Computed values

r2SCAN gives triclinic CaGe2O5 (+3% uniaxial strain along [010]) a CBM effective mass of 0.35 m_0.